Computed values

| compound | symmetry | method | theoretical least direct gap [eV] | theoretical band gap with spin-orbit coupling [eV] | density [g/cm³] | energy above competing phases [meV/atom] | measured |
|---|---|---|---|---|---|---|---|
| SrMg2Ga2N4 | Cm | hybrid DFT (HSE06) | 3.01 | 3.00 | 4.78 | -24 | SrMg2Ga2N4 (tetragonal, I4/m): density 4.77 g/cm³ (173 K, calculated from X-ray cell) |